First-principles data

decomposition of surface-bound CF₃C(O)CCOH to surface-bound CF₃C(O)CCO and hydrogen adatom on Rh(100) by harmonic transition-state theory on optB88-vdW//rev-vdW-DF2 (remark: the same calculation in rev-vdW-DF2 missed its lab check on barriers) -> lg(k_fwd/s⁻¹) at 200 °C 2.1, lg(k_fwd/s⁻¹) at 300 °C 4.1, lg(k_fwd/s⁻¹) at 400 °C 5.5, log10 of the reverse rate coefficient in s⁻¹ per surface site at 300 °C, for unit coverages of the reacting species 2.8, log10 of the reaction probability per incident gas molecule at 300 °C 0.0
Al(CH₃)₃(ads) → Al(CH₃)₂(ads) + CH₃(ads) on Ru(101̄5) at an acac precoverage of 1.8 nm⁻², 1.69 nm² cell, acac: acetylacetonate by harmonic transition-state theory on RPBE//rev-vdW-DF2 (remark: may be too fast, as any rise to the separated fragments isn't counted) -> lg(k_fwd/s⁻¹) at 200 °C 12.8, lg(k_fwd/s⁻¹) at 300 °C 12.8, lg(k_fwd/s⁻¹) at 400 °C 12.8, log10 of the reactive sticking probability at 300 °C, assuming no blocking by the layer 0.0